[DFT-PBEsol] rhombohedral YSc2In2N5 (space group R-3m), -1% biaxial strain in the (11-20) plane (remark: doubtful): conduction-band effective mass = 0.57 mₑ
[GLLB-SC] rhombohedral TiRuO3 (space group R3c), at 5 GPa: conduction-band effective mass = 1.76 mₑ